Calculated properties

PBEsol predicts that ordered In0.5Ga0.375Al0.125As (P-4m2) (remark: doubtful: the gap is so narrow that the bands may be crossed or inverted) has a computed band gap of 0.02 eV.
HSE12 gives SnF2Cl2 (P2/c) (at p = 4.5 GPa) a computed band gap of 4.18 eV.